Simulation summary

Calculations on In2AlAs2Bi (space group Imm2, orthorhombic) with DFT-PBEsol yield a bulk modulus of 51 GPa.
With DFT-HSE06, we obtain for intermetallic CaLaIrNi (space group Amm2, orthorhombic) (remark: doubtful: it includes the strain energy of another functional's geometry) a formation energy of -0.4 eV per atom.
With PBE0, we obtain for Ga4PAs2Sb (space group Amm2, orthorhombic) a calculated band gap of 1.1 eV.
With DFT-PBEsol, we obtain for NiAuBi3 (space group P21/m) (+2.25% shear strain between [010] and [001]) a density of states within about 0.2 eV of the Fermi level of 0.451 states/eV per atom, an energy relative to the unstrained cell of 0.398 meV/atom and a shear stress of 0.263 GPa.
With DFT-PBEsol, we obtain for intermetallic Pd2AuIn4 (space group C2/m, monoclinic) (+4.5% shear strain between [010] and [001]) (remark: doubtful: the k-mesh, or the interpolation on it, may be too coarse; without LO-TO splitting) a highest zone-center phonon of 173 cm⁻¹.
Calculations on PbCdSn2Te4 (lead cadmium tin telluride) (space group Pmmm, orthorhombic) with mBEEF yield a calculated band gap of 0.0 eV.
With DFT-r2SCAN, we obtain for Ba5Ta4O15 (space group P-3m1) (remark: without LO-TO splitting) a highest zone-center phonon of 863 cm⁻¹.
Calculations on GaIn4As3P2 (space group R3m, rhombohedral) with DFT-r2SCAN yield a calculated smallest direct gap of 0.186 eV.